formula  space group  case  theory  remark  result
SiCl$_{4}$* dissociation to SiCl$_{3}$* + Cl* on the (10$\bar{1}$2) face of Si-terminated TaSi$_{2}$ carrying 6.5 CH$_{3}$O per nm²  -  surface cell area 1.53 nm²  RPBE//rev-vdW-DF2  the barrier may be too high, as the path starts above the reactants' lowest state; the surface itself rearranges; the layer rearranges into a higher form than its reference, and a lower one may exist; the barrier may be too low, as DFT didn't follow the whole path; the reactant is unbound in this method, so this means little  reaction barrier measured from the adsorbed reactant 2.04 eV
interstitial O near the interface of orthorhombic Hf0.5Zr0.5O2(100) on amorphous SiO2  -  5.6 Å into the orthorhombic Hf0.5Zr0.5O2 from interface 2, bonded to 2 Hf + 1 O at charge 0, bonded to 2 Hf + 1 Zr at charge -2  HISS  one site in one model; shallow levels aren't counted  stable charge state (E$_{F}$ at VBM of orthorhombic Hf$_{0.5}$Zr$_{0.5}$O$_{2}$) 0.00 e; q$_{stable}$ at E$_{F}$ = E$_{CBM}$ of orthorhombic Hf$_{0.5}$Zr$_{0.5}$O$_{2}$ -2 e
otherwise clean Ge(001)-2×1  -  reaction CH2CH(CH3)2* → H* + CH2C(CH3)2(g) (β-hydride elimination; the group's β H atom goes to a surface Ge atom that is two bonds from its site) at the two atoms of one dimer (Ge-CH2CH(CH3)2 and Ge-H), 2.56 nm² cell  r²SCAN+rVV10  -  R(H-Ge) in the transition-state geometry, new bond 1.61 Å; TS bond length of the C–H bond that is cleaved 1.93 Å; R(Ge-C) in the transition-state geometry, shorter of the two bonds broken 2.16 Å; TS bond length of the longer of the two Ge–C bonds that are cleaved 3.14 Å; lower-bound estimate of the transition structure's imaginary frequency 450 1/cm
monoclinic ZrO2  P21/c  Ir on Zr's site, charge +3, spin 2, about C1 symmetry, nucleus: Zr with 7 O at 2.04 to 2.26 Å, 3.23 Å from the atom with the most spin  HSE  not checked against measurements  C$_{Q}$(⁹¹Zr) 23.8 MHz; asymmetry of the EFG tensor 0.47
amorphous In-Ga-Zn oxide (In:Ga:Zn = 2:3:1)  -  O atom (of a hydroxyl; neighbours Ga at 2.10 Å (which has 6 O), In at 2.29 Å (6 O), Zn at 2.32 Å (5 O); H at 0.989 Å; 0.99 Å from the defect) at interstitial H (charge +1; as a hydroxyl; nearest metals Ga at 2.5 Å, Zn at 2.6 Å, Zn at 2.8 Å, In at 2.9 Å and In at 2.9 Å)  HSE06 ΔSCF on r²SCAN geometries  a learned potential made the glass; without the cell's charged background, about 0.2 eV higher per unit of positive charge  O 1s BE shift vs. mean O BE of the defect-free film 0.89 eV
MgZn$_{3}$Se$_{4}$  P$\bar{4}$3m  Li$_\text{Mg}$ center, atomically ordered alloy, each species in equilibrium with its pure elemental phase  HSE  a lower state may be missing; not checked against measurements  defect formation energy E^f for a mid-gap Fermi level 0.83 eV; lowest-formation-energy charge state at midgap -1 e; E$_{form}$ at the VBM (q = -1) 2.15 eV
thermal ALD of Cu on Cu(111) from Cu(hfac)2, then O2, then NH3  -  doses: 10 Pa for 2 s then 100 Pa for 10 s then 100 Pa for 10 s, with 5 s purges, hfac: hexafluoroacetylacetonate  a mean-field microkinetic model on rev-vdW-DF2 (worse than guessing on published processes)  this model missed its lab check; the precursor already loosens a ligand as it lands; the model has no sink for the precursor's carbon, so any that stays limits growth; saturation is unsure, as dense layers rebuild the surface; self-limited growth  net Cu GPC at 400 °C 1.8 atoms/nm²
In$_{2}$O$_{3}$:Hf (Ia-3, [Hf] = 4.8×10²⁰ cm⁻³, 1.56% of In sites)  -  periodic array of neutral dopants, site beside 6 O, at the undoped r2SCAN lattice, a competing form, moved to the site beside 6 O, site symmetry -3  r²SCAN  not checked against measurements  relative energy versus the ground-state form with site point symmetry 2 0.15 eV; average distance from Hf to its nearest neighbors 2.093 Å; Hf off-centering distance 0.00 Å
a shorted capacitor of polar (Pca21) ZrO2 (111) between Ru(0001) electrodes  -  6 cation planes thick, hcp Ru strained to fit the film, abrupt single-domain model, polarization counted from cubic fluorite, polarized from bottom to top, with one O vacancy just under cation plane 3 from the bottom (by its place in the cubic fluorite), on a site that is fourfold in the bulk, one per 46 Å², neutral cell, planes counted from the interface that the polarization points away from  r²SCAN+rVV10  not checked against measurements  DOS at the Fermi level in cation layer 1 0.090 per eV per cation; DOS at the Fermi level in cation layer 2 0.074 per eV per cation; DOS at the Fermi level in cation layer 3 0.27 per eV per cation; DOS at the Fermi level in cation layer 4 0.0077 per eV per cation; DOS at the Fermi level in cation layer 5 0.0060 per eV per cation; DOS at the Fermi level in cation layer 6 0.11 per eV per cation
aqueous cleavage of the Ti-N bond of Ti(OOH)(OH)2-NHTi(OH)3 (a cluster model of titanium nitride in peroxide) by HF2⁻  -  +3 explicit H₂O, c(etchant) = 1 mol/L, metal first coordinates the entering group, alternative to the most favorable path found  PBE0-D3(BJ)/SMD//B3LYP-D4  this method missed its lab check; the metal has fewer neighbors than in many solids, so may react far more easily than its film; the metal may hold too few waters; ωB97M-V's barriers on metals are below measured ones; forms with a further bridge, which can be much lower, were left out  Gibbs free energy barrier at 25 °C (largest rise from the reactants or any preceding minimum) 31.0 kJ/mol
bare (0001) surface of hexagonal La$_{2}$O$_{3}$  -  etch step Cl2(g) → Cl (on 1 La) + Cl (on 2 La and 1 O) (Cl2 breaking its Cl-Cl bond), 1.20 nm² surface cell  r²SCAN+rVV10  -  energy of the highest occupied state of the initial slab, referenced to vacuum -5.80 eV; slab conduction band minimum (CBM) including surface states, relative to vacuum, before reaction -1.34 eV
amorphous In-Ga-Zn oxide (In:Ga:Zn = 3:1:2)  -  In atom (bonded to 6 O; 2.72 Å from the defect) at two interstitial H from a split H2 (charge 0; as one H on metal and a hydroxyl; the metals nearest to either H are Zn at 1.6 Å, Zn at 1.9 Å, Ga at 2.3 Å, Zn at 2.5 Å and In at 2.7 Å)  LAK on r²SCAN geometries  such values missed their lab check, which had only other elements; a learned potential made the glass; includes a lasting rearrangement of the glass  C_Q (e²qQ/h) of ¹¹⁵In 228 MHz
AgCl(100)  -  reaction Ag* + Cl* + H(Me2amd)(g) → Ag vacancy + Ag(Me2amd)(g) + HCl(g) (Me2amd = N,N'-dimethylacetamidinate) at a top Ag atom (originally bonded to 4 Cl), 1.81 nm² surface cell  RPBE//r²SCAN+rVV10  r2SCAN+rVV10 missed its lab check on which materials etch; the whole slab distorted, so it may not be the real surface  ΔE$_{overall}$ per atom removed 2.13 eV
OH adsorbed on β-Si$_{3}$N$_{4}$(0001) bearing 6.0 Si–H bonds and 6.0 NH groups per nm²  -  coverage 0.67 per nm², reacted: its O on 1 Si, H came loose from the slab, and in the surface 1 Si-H bond opened  HSE06-D3//r²SCAN+rVV10  not checked against measurements; other products may be lower  reactive adsorption energy from the gas (negative if exothermic) -1.71 eV
Pca2₁ ZrO$_{2}$ with 3.12% La on cation sites and 1.56% Cl on anion sites  -  stress-free boundary conditions, one quasirandom Zr$_{31}$LaO$_{63}$Cl simulation cell, whole-cell polarization switching that swaps polar and spacer layers  r²SCAN  not checked against measurements  energy of the switched state referenced to the as-built state, dopants staying on the same sites 28.0 meV per formula unit; P$_{s}$ = ΔP/2 along the c axis 46.1 μC/cm²
($\bar{1}$11) facet of monoclinic HfO$_{2}$ hydroxylated to 2.3 terminal and 2.3 bridging OH sites per nm²  -  band of the Hf-O stretch of O bonded to two Hf (mixed with the antisymmetric Hf-O stretch of O bonded to four Hf; one mode per cell) at the reacting site after the step O-H* + Hf(OMe)4 → O-Hf(OMe)3* + MeOH, cell area 1.3 nm²  GGA-PBEsol  not checked against measurements; the product may have lower forms  per-cell infrared absorption intensity for light polarized normal to the surface 27 km/mol